C14 MoBe2 in P63/mmc, No. 194, r2SCAN structure by PBEsol + Boltzmann transport with a constant relaxation time (remark: the same calculation in r2SCAN missed its lab check on Hall coefficients for a constant mean free path; the mean Hall coefficient's sign depends on the scattering that is assumed) -> low-field ordinary Hall constant at 295 K for a field applied along the a direction (positive if hole-like) -3.52 ×10⁻¹⁰ m³/C, ordinary Hall resistivity per unit field ρH/B at 295 K for weak B along c (negative for electron-like conduction) 0.906 ×10⁻¹⁰ m³/C, directionally averaged low-field Hall coefficient R0 at T = 295 K -2.05 ×10⁻¹⁰ m³/C
orthorhombic Sr-Au-In compound SrAuIn in Pnma, No. 62, r2SCAN structure, axes b < a < c by HSE06 + Boltzmann transport with a constant mean free path (remark: the same calculation in r2SCAN missed its lab check; the mean Hall coefficient's sign depends on the scattering that is assumed) -> low-field ordinary Hall constant at 295 K for a field applied along the a direction (positive if hole-like) -1.59 ×10⁻¹⁰ m³/C, ordinary low-field Hall coefficient RH for B ∥ b at 295 K (negative for electrons) -1.89 ×10⁻¹⁰ m³/C, ordinary Hall resistivity per unit field ρH/B at 295 K for weak B along c (negative for electron-like conduction) 0.496 ×10⁻¹⁰ m³/C, directionally averaged low-field Hall coefficient R0 at T = 295 K -0.995 ×10⁻¹⁰ m³/C
tetragonal Ta-Be compound Ta2Be in I4/mcm, No. 140, r2SCAN structure by HSE06 + Boltzmann transport with a constant relaxation time (remark: the same calculation in r2SCAN missed its lab check on Hall coefficients for a constant mean free path) -> low-field ordinary Hall constant at 295 K for a field applied along the a direction (positive if hole-like) 0.902 ×10⁻¹⁰ m³/C, ordinary Hall resistivity per unit field ρH/B at 295 K for weak B along c (negative for electron-like conduction) 6.49 ×10⁻¹⁰ m³/C, directionally averaged low-field Hall coefficient R0 at T = 295 K 2.76 ×10⁻¹⁰ m³/C
ε-Cu3Sn in Pmmn, No. 59, r2SCAN structure, axes a < c < b by HSE06 + Boltzmann transport with a constant mean free path (remark: the same calculation in r2SCAN missed its lab check) -> low-field ordinary Hall constant at 295 K for a field applied along the a direction (positive if hole-like) 1.01 ×10⁻¹⁰ m³/C, ordinary low-field Hall coefficient RH for B ∥ b at 295 K (negative for electrons) 0.983 ×10⁻¹⁰ m³/C, ordinary Hall resistivity per unit field ρH/B at 295 K for weak B along c (negative for electron-like conduction) 1.73 ×10⁻¹⁰ m³/C, directionally averaged low-field Hall coefficient R0 at T = 295 K 1.24 ×10⁻¹⁰ m³/C
orthorhombic Pd-Ga compound Pd2Ga in Pnma, No. 62, r2SCAN structure, axes b < a < c by r2SCAN + Boltzmann transport with a constant mean free path (remark: this method missed its lab check; the bands' parts of the mean Hall coefficient nearly cancel, so unequal scattering could change even its sign) -> low-field ordinary Hall constant at 295 K for a field applied along the a direction (positive if hole-like) 0.850 ×10⁻¹⁰ m³/C, ordinary low-field Hall coefficient RH for B ∥ b at 295 K (negative for electrons) 0.061 ×10⁻¹⁰ m³/C, ordinary Hall resistivity per unit field ρH/B at 295 K for weak B along c (negative for electron-like conduction) 1.21 ×10⁻¹⁰ m³/C, directionally averaged low-field Hall coefficient R0 at T = 295 K 0.707 ×10⁻¹⁰ m³/C
Ru4Al3B2 in P4/mmm, r2SCAN structure by HSE06 + Boltzmann transport with a constant relaxation time (remark: the same calculation in r2SCAN missed its lab check on Hall coefficients for a constant mean free path; the mean Hall coefficient's sign depends on the scattering that is assumed; so anisotropic that a polycrystal's value can lie far from the mean) -> low-field ordinary Hall constant at 295 K for a field applied along the a direction (positive if hole-like) 3.09 ×10⁻¹⁰ m³/C, ordinary Hall resistivity per unit field ρH/B at 295 K for weak B along c (negative for electron-like conduction) 5.25 ×10⁻¹⁰ m³/C, directionally averaged low-field Hall coefficient R0 at T = 295 K 3.81 ×10⁻¹⁰ m³/C
Re2P in Pnma, r2SCAN structure, axes b < a < c by r2SCAN + Boltzmann transport with a constant mean free path (remark: this method missed its lab check) -> low-field ordinary Hall constant at 295 K for a field applied along the a direction (positive if hole-like) -1.51 ×10⁻¹⁰ m³/C, ordinary low-field Hall coefficient RH for B ∥ b at 295 K (negative for electrons) -1.72 ×10⁻¹⁰ m³/C, ordinary Hall resistivity per unit field ρH/B at 295 K for weak B along c (negative for electron-like conduction) 0.688 ×10⁻¹⁰ m³/C, directionally averaged low-field Hall coefficient R0 at T = 295 K -0.847 ×10⁻¹⁰ m³/C
orthorhombic NbNiB (niobium nickel boride) in Cmcm, No. 63, r2SCAN structure, axes c < a < b by PBEsol + Boltzmann transport with a constant mean free path (remark: the same calculation in r2SCAN missed its lab check; the mean Hall coefficient's sign depends on the scattering that is assumed; so anisotropic that a polycrystal's value can lie far from the mean) -> low-field ordinary Hall constant at 295 K for a field applied along the a direction (positive if hole-like) -0.847 ×10⁻¹⁰ m³/C, ordinary low-field Hall coefficient RH for B ∥ b at 295 K (negative for electrons) 3.16 ×10⁻¹⁰ m³/C, ordinary Hall resistivity per unit field ρH/B at 295 K for weak B along c (negative for electron-like conduction) -2.03 ×10⁻¹⁰ m³/C, directionally averaged low-field Hall coefficient R0 at T = 295 K 0.096 ×10⁻¹⁰ m³/C
CrB-type SrGe, r2SCAN structure, axes c < a < b by LAK + Boltzmann transport with a constant mean free path (remark: the same calculation in r2SCAN missed its lab check; so anisotropic that a polycrystal's value can lie far from the mean) -> low-field ordinary Hall constant at 295 K for a field applied along the a direction (positive if hole-like) -23.7 ×10⁻¹⁰ m³/C, ordinary low-field Hall coefficient RH for B ∥ b at 295 K (negative for electrons) 12.6 ×10⁻¹⁰ m³/C, ordinary Hall resistivity per unit field ρH/B at 295 K for weak B along c (negative for electron-like conduction) -21.9 ×10⁻¹⁰ m³/C, directionally averaged low-field Hall coefficient R0 at T = 295 K -11.0 ×10⁻¹⁰ m³/C
orthorhombic YPd2Ge (yttrium palladium germanide) in Pnma, No. 62, r2SCAN structure, axes c < b < a by LAK + Boltzmann transport with a constant mean free path (remark: the same calculation in r2SCAN missed its lab check; so anisotropic that a polycrystal's value can lie far from the mean) -> low-field ordinary Hall constant at 295 K for a field applied along the a direction (positive if hole-like) -1.83 ×10⁻¹⁰ m³/C, ordinary low-field Hall coefficient RH for B ∥ b at 295 K (negative for electrons) 5.15 ×10⁻¹⁰ m³/C, ordinary Hall resistivity per unit field ρH/B at 295 K for weak B along c (negative for electron-like conduction) -10.6 ×10⁻¹⁰ m³/C, directionally averaged low-field Hall coefficient R0 at T = 295 K -2.42 ×10⁻¹⁰ m³/C
orthorhombic HfMoGe (hafnium molybdenum germanide) in Pnma, No. 62, r2SCAN structure, axes b < a < c by PBEsol + Boltzmann transport with a constant relaxation time (remark: the same calculation in r2SCAN missed its lab check on Hall coefficients for a constant mean free path; a component's sign depends on the scattering that is assumed) -> low-field ordinary Hall constant at 295 K for a field applied along the a direction (positive if hole-like) -2.77 ×10⁻¹⁰ m³/C, ordinary low-field Hall coefficient RH for B ∥ b at 295 K (negative for electrons) -6.09 ×10⁻¹⁰ m³/C, ordinary Hall resistivity per unit field ρH/B at 295 K for weak B along c (negative for electron-like conduction) -0.866 ×10⁻¹⁰ m³/C, directionally averaged low-field Hall coefficient R0 at T = 295 K -3.24 ×10⁻¹⁰ m³/C
skutterudite LaOs4Sb12, r2SCAN structure by HSE06 + Boltzmann transport with a constant relaxation time (remark: the same calculation in r2SCAN missed its lab check on Hall coefficients for a constant mean free path) -> ordinary Hall coefficient R0 in the weak-field limit at 295 K (negative for electron-like carriers) 24.4 ×10⁻¹⁰ m³/C
Tl in Im-3m, r2SCAN structure by PBEsol + Boltzmann transport with a constant relaxation time (remark: the same calculation in r2SCAN missed its lab check on Hall coefficients for a constant mean free path; the lattice has imaginary phonons at 295 K in one or more functionals) -> ordinary Hall coefficient R0 in the weak-field limit at 295 K (negative for electron-like carriers) -0.649 ×10⁻¹⁰ m³/C
hexagonal HfBeSi (hafnium beryllium silicide) in P63/mmc, No. 194, r2SCAN structure by r2SCAN + spin-orbit coupling + Boltzmann transport with a constant relaxation time (remark: the same calculation in r2SCAN missed its lab check on Hall coefficients for a constant mean free path; a component's sign depends on the scattering that is assumed) -> low-field ordinary Hall constant at 295 K for a field applied along the a direction (positive if hole-like) 51.2 ×10⁻¹⁰ m³/C, ordinary Hall resistivity per unit field ρH/B at 295 K for weak B along c (negative for electron-like conduction) -14.6 ×10⁻¹⁰ m³/C, directionally averaged low-field Hall coefficient R0 at T = 295 K 29.3 ×10⁻¹⁰ m³/C
La3TiSb5 in P63/mcm, r2SCAN structure by LAK + Boltzmann transport with a constant relaxation time (remark: the same calculation in r2SCAN missed its lab check on Hall coefficients for a constant mean free path; without dispersion, so weakly bound layers or chains may lie too far apart; the mean Hall coefficient's sign depends on the scattering that is assumed; so anisotropic that a polycrystal's value can lie far from the mean) -> low-field ordinary Hall constant at 295 K for a field applied along the a direction (positive if hole-like) 9.53 ×10⁻¹⁰ m³/C, ordinary Hall resistivity per unit field ρH/B at 295 K for weak B along c (negative for electron-like conduction) -1.69 ×10⁻¹⁰ m³/C, directionally averaged low-field Hall coefficient R0 at T = 295 K 5.79 ×10⁻¹⁰ m³/C
LaAuSn in P63mc, r2SCAN structure by r2SCAN + spin-orbit coupling + Boltzmann transport with a constant relaxation time (remark: the same calculation in r2SCAN missed its lab check on Hall coefficients for a constant mean free path; its Fermi surface is small, so slight doping could change this greatly) -> low-field ordinary Hall constant at 295 K for a field applied along the a direction (positive if hole-like) 344 ×10⁻¹⁰ m³/C, ordinary Hall resistivity per unit field ρH/B at 295 K for weak B along c (negative for electron-like conduction) 628 ×10⁻¹⁰ m³/C, directionally averaged low-field Hall coefficient R0 at T = 295 K 439 ×10⁻¹⁰ m³/C